First-principles data

compound	symmetry	system	theory	result
MgZn2O3	I4/mmm	+1.6% biaxial strain in the (001) plane, other dimensions held	r2SCAN	elastic strain energy 5.758 meV/atom; avg. in-plane stress (+ = tension) 5.814 GPa
orthorhombic Li5NBr2	Immm	strained +3.38% in shear between [010] and [100]	rSCAN	elastic strain energy 1.511 meV/atom; shearing stress (τ) 0.835 GPa
Heusler NbCo2Al	Fm-3m	+0.8% biaxial strain in the (001) plane	MACE-MPA-0 (machine-learned potential)	elastic strain energy 0.782 meV/atom; avg. in-plane stress (+ = tension) 1.243 GPa
hexagonal TlGaSSe	P6_3mc	+1.2% (0001) biaxial strain	rVV10	elastic strain energy 1.723 meV/atom; avg. in-plane stress (+ = tension) 0.832 GPa
tetragonal ScAl2N3 (scandium aluminum nitride)	I-4m2	-1.5% [100] uniaxial strain	GAM	elastic strain energy 1.985 meV/atom; uniaxial stress σ (positive in tension) -3.866 GPa
rhombohedral In4GaAs3Sb2	R3m	+0.5% (11-20) biaxial strain	r2SCAN+rVV10	elastic strain energy 0.378 meV/atom; avg. in-plane stress (+ = tension) 0.440 GPa
CuPt-ordered Ga2PAs	-	+1% (0001) biaxial strain	r2SCAN	elastic strain energy 2.283 meV/atom; avg. in-plane stress (+ = tension) 1.815 GPa
monoclinic Pb2SSe	C2/m	-2% (001) biaxial strain	PBEsol	elastic strain energy 7.267 meV/atom; avg. in-plane stress (+ = tension) -2.142 GPa
Sr2Ge	Fm-3m	-1% uniaxial strain along [111]	SevenNet-0 (machine-learned potential)	elastic strain energy 0.158 meV/atom; uniaxial stress σ (positive in tension) -0.136 GPa
tetragonal InAlSb2 (indium aluminum antimonide)	P-4m2	-0.8% (001) biaxial strain	LAK	elastic strain energy 1.895 meV/atom; avg. in-plane stress (+ = tension) -0.667 GPa
orthorhombic RuCoAl intermetallic	Cmcm	+0.8% (001) biaxial strain	PET-OMat-S (machine-learned potential)	elastic strain energy 1.810 meV/atom; avg. in-plane stress (+ = tension) 2.751 GPa
rhombohedral In3Ga2P4Sb	R3m	+0.8% (0001) biaxial strain	N12	elastic strain energy 1.245 meV/atom; avg. in-plane stress (+ = tension) 1.083 GPa
rutile GeO2	P4_2/mnm	strained +1.8% in shear between [001] and [100]	MACE-MPA-0 (machine-learned potential)	elastic strain energy 1.363 meV/atom; shearing stress (τ) 2.489 GPa
hexagonal Pd2Ge	P-62m	strained +5.4% in shear between [0001] and [11-20]	SevenNet-l3i5 (machine-learned potential)	elastic strain energy 6.553 meV/atom; shearing stress (τ) 2.506 GPa
tetragonal ScGaAlN3 (scandium gallium aluminum nitride)	I4mm	-0.8% [001] uniaxial strain	r2SCAN	elastic strain energy 0.582 meV/atom; uniaxial stress σ (positive in tension) -2.250 GPa
tetragonal HfThCl8 (hafnium thorium chloride)	I-4m2	+1.5% biaxial (110) strain at constant perpendicular cell length	PET-OMat-S (machine-learned potential)	elastic strain energy 2.526 meV/atom; avg. in-plane stress (+ = tension) 0.995 GPa